crystal  system  theory  remark  result
SiO₂ on Si₀.₇₅Ge₀.₂₅(110) biaxially strained to the Si lattice constant  O atom (bonded to 2 Si at 1.61 to 1.65 Å with an angle of 138°; 3.3 Å from the defect's centre; 0.4 Å into the amorphous SiO2 from the interface) at a Si dangling bond (backed by three Si, a centre of the Pb family) (charge 0; spin moment 1 μB; 1.0 Å into the Si0.75Ge0.25 from the interface) in a stack  PBEsol ΔSCF on HSE06 geometries  atoms' shifts narrowly missed their lab check; one small model of the interface  initial-state part of the O 1s shift (relative to the mean line inside the amorphous SiO2 without the defect) 0.05 eV; final-state (screening) part of the O 1s shift (relative to the mean line inside the amorphous SiO2 without the defect) -1.07 eV
α-Al₂O₃ (0001) (hydroxylated, bridging OH: 15.3 nm⁻²)  O atom (in C4H10AlO4; bonded to O and C) of the adsorbed product of the step O-AlMe(OiPr)* + O3 → O-AlMe(OCMe2-OOOH)* (earlier: AlMe2(OiPr) monomer binds at O-H and loses Me as CH4), adsorbed at a surface density of 0.73 × 10¹⁴ per cm²  r2SCAN ΔSCF on r2SCAN+rVV10 geometries  not checked against measurements; the product may have lower forms  initial-state part of the O 1s shift (relative to O bonded to O in gaseous O3) -2.49 eV
amorphous Si2N2O with 1.7 NH2, 3.4 OH and 3.4 NH per nm²  O atom (bonded to Si of the surface) of reacted O2 (split into O (on N) and O (on Si)), coverage 0.85 per nm²  r2SCAN ΔSCF on r2SCAN+rVV10 geometries  its lab check passed, but had no case like this; one small patch, and a learned potential made the glass; the surface is metastable, as it has a lower form; other products may be lower  initial-state part of the O 1s shift (relative to the substrate's own line) -0.24 eV
amorphous Al2O3 on bixbyite In2O3(001)  O atom (bonded to 1 W at 1.77 Å and 1 In at 2.19 Å with an angle of 147°; bonded to the added W; 0.6 Å into the bixbyite In2O3 from the interface) at W on In's site with added H (charge +3; spin moment 1 μB; at the interface) in a stack  PBEsol ΔSCF on HSE06 geometries  atoms' shifts narrowly missed their lab check; one small model of the interface; includes a wider rearrangement of the stack  initial-state part of the O 1s shift (relative to the mean line inside the bixbyite In2O3 without the defect) 1.92 eV; final-state (screening) part of the O 1s shift (relative to the mean line inside the bixbyite In2O3 without the defect) -0.02 eV